parallel bilayer of H-MoTe2 in AbA AbA stacking, at +4% biaxial strain, sites lettered from the bottom, anions in capitals
functional: optB86b-vdW
remark: not checked against measurements; sensitive to the choice of valence shells
E − E(AbA BcB): 109.50 meV per unit cell
perpendicular distance between facing atomic planes of neighbouring layers: 4.162 angstrom

bilayer of H-WSTe (S-W-Te from the bottom) on MoSe2 in AbA AbA stacking, sites lettered from the bottom, anions in capitals, strained to a common lattice
functional: r2SCAN+rVV10
remark: not checked against measurements
E − E(AbA BcB): 79.34 meV per unit cell
perpendicular distance between facing atomic planes of neighbouring layers: 3.774 angstrom
electrostatic potential difference (vacuum above minus vacuum below): 1430.3 mV

a parallel bilayer of WSe2 in AbA AbA stacking, at +2% biaxial strain, sites lettered from the bottom, anions in capitals
functional: rev-vdW-DF2
remark: not checked against measurements; sensitive to the choice of valence shells
E − E(AbA BcB): 79.12 meV per unit cell
perpendicular distance between facing atomic planes of neighbouring layers: 3.797 angstrom

MoS2 bilayer in the fully eclipsed AA configuration (AbA AbA), at -2% biaxial strain, sites lettered from the bottom, anions in capitals
functional: r2SCAN+rVV10
remark: not checked against measurements
E − E(AbA BcB): 63.56 meV per unit cell
perpendicular distance between facing atomic planes of neighbouring layers: 3.714 angstrom